Calculations on Ac₂NTeI (space group No. 12) with PET-MAD-S 1.6 (machine-learned potential) yield a compression modulus of 29 GPa.

Calculations on Sr₂LaTaO₆ (space group No. 12) with SevenNet-0 (machine-learned potential) yield a compression modulus of 120 GPa.

With PET-OMAD-S (machine-learned potential), we obtain for Cs₂ZrCl₆ (space group No. 164) a compression modulus of 13 GPa.

With r2SCAN meta-GGA, we obtain for SrIr2In2 (space group I4/mmm) a compression modulus of 108 GPa.

With GGA-PBEsol, we obtain for HfPtNi₂ (space group No. 123) a compression modulus of 220 GPa.

With GGA-PBEsol, we obtain for Y4MgZn (space group P4/mmm) a compression modulus of 46 GPa.

With PET-OMAD-S (machine-learned potential), we obtain for PtZnAu2 (space group I4/mmm) a compression modulus of 161 GPa.

With GGA-PBEsol, we obtain for LaAg₃Al (space group No. 8) a compression modulus of 75 GPa.

With PET-OMAD-S (machine-learned potential), we obtain for NbRhAl₂ (space group No. 123) a compression modulus of 163 GPa.

With PET-OMat-S (machine-learned potential), we obtain for PdNiGa (space group No. 129) a compression modulus of 149 GPa.

With GGA-PBEsol, we obtain for Zr₂NbTiSi₄ (space group No. 6) a compression modulus of 162 GPa.

Calculations on SrPdSn₂Si (space group No. 107) with GGA-PBEsol yield a compression modulus of 74 GPa.

Calculations on In₂GaP₃ (space group No. 36) with PET-MAD-S 1.6 (machine-learned potential) yield a compression modulus of 69 GPa.

Calculations on BaLi₃ (space group No. 47) with GGA-PBEsol yield a compression modulus of 11 GPa.

Calculations on InGaPBi (space group P3m1) with SevenNet-l3i5 (machine-learned potential) yield a compression modulus of 44 GPa.

Calculations on Mo₃Ni (space group No. 65) with MACE-MPA-0 (machine-learned potential) yield a compression modulus of 274 GPa.